Simulation summary

| formula | system | theory | remark | binding energy to a neighboring Ir vacancy (positive = attractive) [eV] |
|---|---|---|---|---|
| Ir-site In in amorphous Ir<sub>45</sub>Ta<sub>55</sub> | mean over sites | PBEsol on r²SCAN geometries | not checked against measurements; a learned potential made the glass; only 2 sites gave a value; sites were chosen for an easy hop of the host's atom | -0.02 |